DFT results

compound & symmetry & functional & bulk elastic modulus [GPa] \\
\hline
GeNb$_5$ & Cmmm, orthorhombic & HSE06 & 185 \\
Ge$_3$S$_5$Se & R3, rhombohedral & rVV10 & 40 \\